Calculated properties

Zr4Fe4Si7 (110) in #139, terminated by a half layer of Si over a half layer of Fe, a half layer of Si and 2 Si by DFT (r2SCAN) -> work function Φ 4.62 eV
Fe2B in Fddd, (010) surface, ending in Fe over Fe2B2 by DFT (r2SCAN) -> work function Φ 4.00 eV; vs measured: Fe2B (I4/mcm): work function 3.3 eV
alpha-Ti3AlC2 (10-10), terminated by TiAl over TiC by DFT (r2SCAN) -> work function Φ 4.00 eV
CeMgTl in P-62m, (10-11) surface, ending in Ce over Mg by DFT (r2SCAN) -> work function Φ 2.72 eV
Sc5Pd4Si6 in Immm, (011) surface, ending in Pd over Si by DFT (r2SCAN) -> work function Φ 4.31 eV
Hf2Pt2InSb (001) in #122, terminated by a half layer of Pt over Hf2InSb by DFT (r2SCAN) -> work function Φ 3.97 eV
LiAuSb in F-43m, (311) surface, ending in Au over Li by DFT (r2SCAN) -> work function Φ 3.72 eV
BaRh2Si2 (100) in #14, terminated by Si over Rh by DFT (r2SCAN) -> work function Φ 4.12 eV